First-principles data

formula  symmetry  case  theory  remark  result
cubic Y2O3  -  nickel at the yttrium position, on the Y site with 6 O neighbours at a mean 2.28 Å, net spin 2 μB at charge -1 and 1 μB at charge -2, in a metastable form at charge -2  HSE06 hybrid DFT  such values missed their lab check  reorganization energy in charge state -1, from the optimized geometry of charge state -2 1.89 eV
rhombohedral perovskite LaAlO3  -  aluminum vacancy, net spin 3 μB at charge +2 and 2 μB at charge +1  HISS  the same atoms are lower as another defect; the spin is unsure; such values missed their lab check  reorganization energy in charge state +2, from the optimized geometry of charge state +1 1.33 eV; S (q = +2, from the q = +1 geometry) 45; effective vibrational energy ħΩ of the charge +2 state along the +2/+1 configuration coordinate 25 meV; reorganization energy in charge state +1, from the optimized geometry of charge state +2 1.61 eV; S (q = +1, from the q = +2 geometry) 50; effective vibrational energy ħΩ of the charge +1 state along the +2/+1 configuration coordinate 28 meV
sapphire (Al2O3)  -  zirconium at the aluminum position, net spin 1 μB at charge 0 and 2 μB at charge -1  r2SCAN meta-GGA  such values missed their lab check  reorganization energy in charge state 0, from the optimized geometry of charge state -1 1.12 eV; S (q = 0, from the q = -1 geometry) 15; effective vibrational energy ħΩ of the charge 0 state along the 0/-1 configuration coordinate 64 meV; effective vibrational energy ħΩ of the charge -1 state along the 0/-1 configuration coordinate 63 meV; spectral width of the emission at T = 0 K (h⁺ capture, initial q = -1) 0.68 eV
InGaZnO4  P2/m  Al on Ga's site next to a vacancy of Zn, with its cations ordered, net spin 0 μB at charge 0 and 1 μB at charge -1, in a metastable form at charge 0  HISS  one charge is never the lowest (negative U); may be a broken-symmetry spin state; such values missed their lab check  reorganization energy in charge state 0, from the optimized geometry of charge state -1 1.15 eV; reorganization energy in charge state -1, from the optimized geometry of charge state 0 1.57 eV
4H-SiC  P63mc, #186  magnesium at the silicon position next to boron at the carbon position, on the quasi-cubic site of C and the quasi-cubic site of Si, net spin 1 μB at charge +2 and 2 μB at charge +1  r2SCAN meta-GGA  it has rearranged away from the named sites; one charge is never the lowest (negative U); the same atoms are lower as another defect; such values missed their lab check  reorganization energy in charge state +2, from the optimized geometry of charge state +1 0.41 eV; S (q = +2, from the q = +1 geometry) 8.7; effective vibrational energy ħΩ of the charge +2 state along the +2/+1 configuration coordinate 40 meV; reorganization energy in charge state +1, from the optimized geometry of charge state +2 0.43 eV; S (q = +1, from the q = +2 geometry) 9.1; effective vibrational energy ħΩ of the charge +1 state along the +2/+1 configuration coordinate 41 meV
wurtzite AlN  -  native aluminum interstitial, net spin 0 μB at charge +3 and 1 μB at charge +2, in a metastable form at charge +2  HISS  one charge is never the lowest (negative U); such values missed their lab check  reorganization energy in charge state +3, from the optimized geometry of charge state +2 1.86 eV; reorganization energy in charge state +2, from the optimized geometry of charge state +3 1.60 eV
zircon-type HfSiO4  -  nickel at the hafnium position, net spin 3 μB at charge +1 and 2 μB at charge 0  HSE06 hybrid DFT  such values missed their lab check  reorganization energy in charge state +1, from the optimized geometry of charge state 0 0.90 eV; S (q = +1, from the q = 0 geometry) 18; effective vibrational energy ħΩ of the charge +1 state along the +1/0 configuration coordinate 40 meV; reorganization energy in charge state 0, from the optimized geometry of charge state +1 0.94 eV; S (q = 0, from the q = +1 geometry) 19; effective vibrational energy ħΩ of the charge 0 state along the +1/0 configuration coordinate 40 meV
monoclinic Ga2O3  -  oxygen vacancy next to titanium at the gallium position, on the Ga site with 6 O neighbours at a mean 2.00 Å and the O site with 3 Ga neighbours at a mean 1.87 Å, net spin 1 μB at charge +2 and 0 μB at charge +1, in a metastable form at charge +2  DD-r2SCAN  one charge is never the lowest (negative U); the pair isn't bound at some charges; such values missed their lab check  reorganization energy in charge state +2, from the optimized geometry of charge state +1 1.38 eV; S (q = +2, from the q = +1 geometry) 47; effective vibrational energy ħΩ of the charge +2 state along the +2/+1 configuration coordinate 25 meV; reorganization energy in charge state +1, from the optimized geometry of charge state +2 1.50 eV; S (q = +1, from the q = +2 geometry) 43; effective vibrational energy ħΩ of the charge +1 state along the +2/+1 configuration coordinate 30 meV
sinoite (Si2N2O)  -  phosphorus at the silicon position, net spin 1 μB at charge 0 and 0 μB at charge -1  HISS  one charge is never the lowest (negative U); it has rearranged away from the named sites; such values missed their lab check  reorganization energy in charge state 0, from the optimized geometry of charge state -1 2.72 eV; reorganization energy in charge state -1, from the optimized geometry of charge state 0 2.76 eV
zinc-blende ZnSe  -  titanium at the zinc position, net spin 1 μB at charge +1 and 2 μB at charge 0  HISS  such values missed their lab check  reorganization energy in charge state +1, from the optimized geometry of charge state 0 0.36 eV; S (q = +1, from the q = 0 geometry) 16; effective vibrational energy ħΩ of the charge +1 state along the +1/0 configuration coordinate 22 meV; reorganization energy in charge state 0, from the optimized geometry of charge state +1 0.37 eV; S (q = 0, from the q = +1 geometry) 16; effective vibrational energy ħΩ of the charge 0 state along the +1/0 configuration coordinate 22 meV
wurtzite GaN  -  hydrogen in an interstitial position next to oxygen at the nitrogen position, net spin 0 μB at charge +2 and 1 μB at charge +1, in a metastable form at charge +2  r2SCAN meta-GGA  one charge is never the lowest (negative U); the pair isn't bound at some charges; such values missed their lab check  reorganization energy in charge state +2, from the optimized geometry of charge state +1 1.01 eV; S (q = +2, from the q = +1 geometry) 38; effective vibrational energy ħΩ of the charge +2 state along the +2/+1 configuration coordinate 24 meV; effective vibrational energy ħΩ of the charge +1 state along the +2/+1 configuration coordinate 23 meV; spectral width of the emission at T = 0 K (h⁺ capture, initial q = +1) 0.42 eV
zincite (ZnO)  -  oxygen vacancy next to magnesium at the zinc position, net spin 0 μB at charge +2 and 1 μB at charge +1  HISS  one charge is never the lowest (negative U); the pair isn't bound at some charges; from an extrapolated curve; such values missed their lab check  reorganization energy in charge state +1, from the optimized geometry of charge state +2 1.17 eV; S (q = +1, from the q = +2 geometry) 58
α-quartz SiO2  P3221  C on Si's site next to Ge on Si's site, net spin 0 μB at charge 0 and 1 μB at charge -1  HSE06 hybrid DFT  one charge is never the lowest (negative U); such values missed their lab check  reorganization energy in charge state 0, from the optimized geometry of charge state -1 2.63 eV
baddeleyite (ZrO2)  -  gallium at the zirconium position, net spin 3 μB at charge +2 and 2 μB at charge +1  r2SCAN meta-GGA  the same atoms are lower as another defect; one charge would lose its carrier to a band; from an extrapolated curve; such values missed their lab check  reorganization energy in charge state +2, from the optimized geometry of charge state +1 0.51 eV; S (q = +2, from the q = +1 geometry) 15
c-Si  -  iron in an interstitial position next to a substitutional carbon dopant, net spin 3 μB at charge +1 and 2 μB at charge 0, in a metastable form at charge 0  HSE06 hybrid DFT  the pair isn't bound at some charges; such values missed their lab check  reorganization energy in charge state +1, from the optimized geometry of charge state 0 0.09 eV; S (q = +1, from the q = 0 geometry) 4.0; effective vibrational energy ħΩ of the charge +1 state along the +1/0 configuration coordinate 23 meV; reorganization energy in charge state 0, from the optimized geometry of charge state +1 0.06 eV; S (q = 0, from the q = +1 geometry) 3.1; effective vibrational energy ħΩ of the charge 0 state along the +1/0 configuration coordinate 20 meV
diamond-cubic Ge  Fd-3m, #227  substitutional sulfur dopant next to a substitutional aluminum dopant, net spin 0 μB at charge +1 and 1 μB at charge 0  HISS  such values missed their lab check  reorganization energy in charge state +1, from the optimized geometry of charge state 0 0.05 eV; S (q = +1, from the q = 0 geometry) 3.5; effective vibrational energy ħΩ of the charge +1 state along the +1/0 configuration coordinate 15 meV; reorganization energy in charge state 0, from the optimized geometry of charge state +1 0.05 eV; S (q = 0, from the q = +1 geometry) 3.2; effective vibrational energy ħΩ of the charge 0 state along the +1/0 configuration coordinate 15 meV
monoclinic HfO2  P21/c  Ba on Hf's site next to interstitial H, net spin 1 μB at charge -2 and 0 μB at charge -3  HSE06 hybrid DFT  one charge is never the lowest (negative U); such values missed their lab check  reorganization energy in charge state -2, from the optimized geometry of charge state -3 1.42 eV; S (q = -2, from the q = -3 geometry) 47; effective vibrational energy ħΩ of the charge -2 state along the -2/-3 configuration coordinate 26 meV; reorganization energy in charge state -3, from the optimized geometry of charge state -2 1.99 eV; S (q = -3, from the q = -2 geometry) 61; effective vibrational energy ħΩ of the charge -3 state along the -2/-3 configuration coordinate 30 meV
zircon-type ZrSiO4  -  silicon vacancy, net spin 2 μB at charge 0 and 1 μB at charge -1  HISS  the same atoms are lower as another defect; such values missed their lab check  reorganization energy in charge state 0, from the optimized geometry of charge state -1 1.52 eV; S (q = 0, from the q = -1 geometry) 38; effective vibrational energy ħΩ of the charge 0 state along the 0/-1 configuration coordinate 35 meV; reorganization energy in charge state -1, from the optimized geometry of charge state 0 1.75 eV; S (q = -1, from the q = 0 geometry) 36; effective vibrational energy ħΩ of the charge -1 state along the 0/-1 configuration coordinate 44 meV
ordered Hf0.5Zr0.5O2  Pc, #7  hydrogen in an interstitial position next to fluorine at the oxygen position, on the O site with 1 Hf + 2 Zr neighbours at a mean 2.11 Å, net spin 1 μB at charge -1 and 0 μB at charge -2  HSE06 hybrid DFT  one charge is never the lowest (negative U); from an extrapolated curve; such values missed their lab check  reorganization energy in charge state -2, from the optimized geometry of charge state -1 2.15 eV
cubic GaAs  -  chlorine at the arsenic position, net spin 1 μB at charge +1 and 0 μB at charge 0  DD-r2SCAN  one charge is never the lowest (negative U); such values missed their lab check  reorganization energy in charge state 0, from the optimized geometry of charge state +1 0.65 eV
tetragonal rutile SnO2  -  nitrogen at the oxygen position, net spin 1 μB at charge 0 and 0 μB at charge -1  HSE06 hybrid DFT  such values missed their lab check  reorganization energy in charge state 0, from the optimized geometry of charge state -1 1.03 eV; S (q = 0, from the q = -1 geometry) 27; effective vibrational energy ħΩ of the charge 0 state along the 0/-1 configuration coordinate 32 meV; reorganization energy in charge state -1, from the optimized geometry of charge state 0 1.03 eV; S (q = -1, from the q = 0 geometry) 25; effective vibrational energy ħΩ of the charge -1 state along the 0/-1 configuration coordinate 34 meV
β-Si3N4  -  titanium at the silicon position next to carbon at the silicon position, net spin 0 μB at charge -2 and 1 μB at charge -3, in a metastable form at charge -2  r2SCAN meta-GGA  it has rearranged away from the named sites; such values missed their lab check  reorganization energy in charge state -2, from the optimized geometry of charge state -3 0.65 eV; S (q = -2, from the q = -3 geometry) 9.3; effective vibrational energy ħΩ of the charge -2 state along the -2/-3 configuration coordinate 57 meV; reorganization energy in charge state -3, from the optimized geometry of charge state -2 0.65 eV; S (q = -3, from the q = -2 geometry) 9.7; effective vibrational energy ħΩ of the charge -3 state along the -2/-3 configuration coordinate 54 meV
h-BN  P63/mmc, #194  nitrogen-on-boron antisite defect, net spin 1 μB at charge +1 and 0 μB at charge 0  r2SCAN meta-GGA  such values missed their lab check  reorganization energy in charge state +1, from the optimized geometry of charge state 0 0.96 eV; S (q = +1, from the q = 0 geometry) 33; effective vibrational energy ħΩ of the charge +1 state along the +1/0 configuration coordinate 26 meV; reorganization energy in charge state 0, from the optimized geometry of charge state +1 0.94 eV; S (q = 0, from the q = +1 geometry) 13; effective vibrational energy ħΩ of the charge 0 state along the +1/0 configuration coordinate 68 meV
zinc-blende SiGe  F-43m  B on Ge's site next to a vacancy of Ge, an ordered alloy, net spin 1 μB at charge 0 and 0 μB at charge -1  HISS  the same atoms are lower as another defect; the spin is unsure; a lower electronic state was found; such values missed their lab check  reorganization energy in charge state 0, from the optimized geometry of charge state -1 0.34 eV; S (q = 0, from the q = -1 geometry) 21; effective vibrational energy ħΩ of the charge 0 state along the 0/-1 configuration coordinate 16 meV; reorganization energy in charge state -1, from the optimized geometry of charge state 0 0.28 eV; S (q = -1, from the q = 0 geometry) 19; effective vibrational energy ħΩ of the charge -1 state along the 0/-1 configuration coordinate 15 meV
rutile GeO2  -  chromium at the germanium position, net spin 2 μB at charge 0 and 3 μB at charge -1  DD-r2SCAN  such values missed their lab check  reorganization energy in charge state 0, from the optimized geometry of charge state -1 0.90 eV; S (q = 0, from the q = -1 geometry) 11; effective vibrational energy ħΩ of the charge 0 state along the 0/-1 configuration coordinate 77 meV; reorganization energy in charge state -1, from the optimized geometry of charge state 0 0.93 eV; S (q = -1, from the q = 0 geometry) 11; effective vibrational energy ħΩ of the charge -1 state along the 0/-1 configuration coordinate 78 meV
tetragonal SrTiO3  I4/mcm, #140  silver at the titanium position, net spin 2 μB at charge -1 and 1 μB at charge -2  r2SCAN meta-GGA  depends on the cell's size; may include a distortion of the host itself; such values missed their lab check  reorganization energy in charge state -1, from the optimized geometry of charge state -2 0.87 eV; S (q = -1, from the q = -2 geometry) 41; effective vibrational energy ħΩ of the charge -1 state along the -1/-2 configuration coordinate 15 meV; reorganization energy in charge state -2, from the optimized geometry of charge state -1 0.89 eV; S (q = -2, from the q = -1 geometry) 39; effective vibrational energy ħΩ of the charge -2 state along the -1/-2 configuration coordinate 16 meV
c-In2O3  -  indium vacancy next to gallium at the indium position, on the In site with 6 O neighbours at a mean 2.19 Å and the In site with 6 O neighbours at a mean 2.19 Å, net spin 1 μB at charge 0 and 0 μB at charge -1  r2SCAN meta-GGA  a lower electronic state was found; such values missed their lab check  reorganization energy in charge state 0, from the optimized geometry of charge state -1 0.98 eV; S (q = 0, from the q = -1 geometry) 29; effective vibrational energy ħΩ of the charge 0 state along the 0/-1 configuration coordinate 29 meV; reorganization energy in charge state -1, from the optimized geometry of charge state 0 1.17 eV; S (q = -1, from the q = 0 geometry) 36; effective vibrational energy ħΩ of the charge -1 state along the 0/-1 configuration coordinate 29 meV
cubic BAs  F-43m, #216  phosphorus at the boron position  DD-RSH-CAM  unreliable, as a larger cell changes the relaxation energy greatly  structural relaxation energy after a defect of charge +1 captures a hole 0.17 eV
cubic Sc2O3  Ia-3  Mg on Sc's site, on the Sc site with 6 O neighbours at a mean 2.12 Å, net spin 2 μB at charge +1 and 1 μB at charge 0  r2SCAN meta-GGA  the same atoms are lower as another defect; one charge would lose its carrier to a band; from an extrapolated curve; such values missed their lab check  reorganization energy in charge state +1, from the optimized geometry of charge state 0 0.42 eV; S (q = +1, from the q = 0 geometry) 8.5